First-principles data

According to r2SCAN+U, Rb2PuF6 [P-3m1] has a magnetization M of 0.4 μB/atom.
According to r2SCAN+U, CrVO3 [C2] has a magnetization M of 0.0 μB/atom.
At the r2SCAN level, Cu3CoLa4 [No. 25] shows a magnetization M of 0.0 μB/atom.
According to r2SCAN, Al2NiYb [No. 63] has a magnetization M of 0.0 μB/atom.
At the r2SCAN level, Pu2NpY3N6 [No. 12] shows a magnetization M of 0.0 μB/atom.
According to r2SCAN, GaNbZr2 [No. 123] has a magnetization M of 0.0 μB/atom.
According to r2SCAN, RaLaEuZnO5 [Fmmm] has a magnetization M of 0.7 μB/atom.
At the r2SCAN level, HfTiMn [Amm2] shows a magnetization M of 0.1 μB/atom.
At the r2SCAN level, Rh3Co3W2 [No. 38] shows a magnetization M of 0.0 μB/atom.
According to r2SCAN, rutile PdO2 has a magnetization M of 0.0 μB/atom.
According to r2SCAN+U, MoNaRb2OF5 [No. 42] has a magnetization M of 0.0 μB/atom.
According to r2SCAN, AlV8Ge2 [No. 12] has a magnetization M of 0.0 μB/atom.
According to r2SCAN+U, Li2Fe2O(PO4)2F [P1] has a magnetization M of 0.0 μB/atom.
At the r2SCAN level, TlPdF4 [C2/c] shows a magnetization M of 0.0 μB/atom.
According to r2SCAN+U, WCeO4Br [No. 7] has a magnetization M of 0.1 μB/atom.
According to r2SCAN, In2Mg3Ba2 [No. 12] has a magnetization M of 0.1 μB/atom.
At the r2SCAN level, PdCuSrF6 [No. 149] shows a magnetization M of 0.0 μB/atom.
At the r2SCAN level, Co2S3 [No. 148] shows a magnetization M of 0.2 μB/atom.
According to r2SCAN, InPdTi [No. 194] has a magnetization M of 0.0 μB/atom.
According to r2SCAN+U+rVV10, WBr3Cl [P-1] has a magnetization M of 0.0 μB/atom.
According to r2SCAN, ScCo2Ga3 [P6/mmm] has a magnetization M of 0.1 μB/atom.
According to r2SCAN+U, Ga5MnLa3O14 [No. 150] has a magnetization M of 0.0 μB/atom.
According to r2SCAN, VNbTi2 [No. 216] has a magnetization M of 0.1 μB/atom.
According to r2SCAN, OsCuBa2O6 [No. 139] has a magnetization M of 0.3 μB/atom.
At the r2SCAN level, IrFeLaSi2 [No. 119] shows a magnetization M of 0.0 μB/atom.
According to r2SCAN+U, NpTl2I4Br2 [No. 12] has a magnetization M of 0.0 μB/atom.
According to r2SCAN+U, CsCoMo2O8 [C2/m] has a magnetization M of 0.0 μB/atom.
At the r2SCAN level, GaPdCoSc [No. 216] shows a magnetization M of 0.0 μB/atom.
At the r2SCAN+U+rVV10 level, RbFeCl4 [Pnma] shows a magnetization M of 0.0 μB/atom.
According to r2SCAN, Sn2CoY [No. 2] has a magnetization M of 0.0 μB/atom.
According to r2SCAN, Pd2CeSi [No. 62] has a magnetization M of 0.0 μB/atom. Measurements on Pd2CeSi (Pnma) find a saturation moment per atom of 0.275 μB (Fe3C type).
At the r2SCAN level, La3GdO4Br4 [P4mm] shows a magnetization M of 0.0 μB/atom.